## Ca2HgF6 (Immm)
GLLB-SC results
directionally averaged hole effective mass (harmonic mean): 2.421 mₑ

## zinc-blende InP (F-43m)
HSE06 results
computed band gap: 1.37 eV
lab value: band gap 1.34 eV (zinc blende, 300 K)